Computed values

formula	symmetry	case	functional	volume [Å³ per atom]
GeSi3O8	P3	-1.2% biaxial strain in the (0001) plane	AM05	15.5